Computed values

TiAsS₄ (P2/m) was studied in r2SCAN+rVV10, where its shortest Ti–S distance equals 2.42 Å and its shortest As–S distance equals 2.44 Å.

Within r²SCAN, rock-salt cadmium monoxide is found to have a shortest Cd–O distance of 2.35 Å.

Within r2SCAN+U, LiNbO3-type manganese metastannate is found to have a shortest Sn–O distance of 2.04 Å and a shortest Mn–O distance of 2.11 Å.

Within r2SCAN+rVV10, PaHCl₂ (R3m) is found to have a shortest Pa–H distance of 2.19 Å and a shortest Pa–Cl distance of 2.89 Å.

Within r²SCAN, Y₂Pd₂Cu₁₅ (R3̄m) is found to have a NN Cu–Cu separation of 2.43 Å, a shortest Pd–Cu distance of 2.58 Å and a shortest Y–Pd distance of 2.86 Å.

Ca₃GeI₈ (R3̄m) was studied in r2SCAN+rVV10, where its shortest Ge–I distance equals 3.03 Å and its shortest Ca–I distance equals 3.11 Å.

Sr₂Ru₃O₈ (C2/m) was studied in r²SCAN, where its shortest Ru–O distance equals 1.97 Å and its shortest Sr–O distance equals 2.44 Å.

Cu2HfTe2Se (C2/m) was studied in r²SCAN, where its shortest Cu–Se distance equals 2.42 Å, its shortest Cu–Te distance equals 2.57 Å and its shortest Hf–Se distance equals 2.64 Å.

Within r²SCAN, stannite-type copper zinc tin sulphide is found to have a shortest Cu–S distance of 2.30 Å, a shortest Zn–S distance of 2.35 Å and a shortest Sn–S distance of 2.44 Å.

CaVO₃ (R3̄c) was studied in r²SCAN, where its shortest V–O distance equals 1.91 Å and its shortest Ca–O distance equals 2.36 Å.

Within r2SCAN+U+rVV10, InCrF3 (C2/m) is found to have a shortest Cr–F distance of 2.03 Å and a shortest In–F distance of 2.28 Å.

Cu2InO4 (I41/a) was studied in r²SCAN, where its shortest Cu–O distance equals 1.87 Å and its shortest In–O distance equals 2.25 Å.